wurtzite ZnO (space group P63mc), Cd on Zn's site, neutral; hybrid DFT (HSE06); Cd-O bond length (3 nearest O atoms) 2.16 Å; force constant k of the Cd–O stretch (3 nearest O atoms) 7.1 eV/Å²; d(Cd–O) for the 4th nearest O atom 2.18 Å; spring constant along the line from cadmium to the 4th closest oxygen atom 6.2 eV/Å²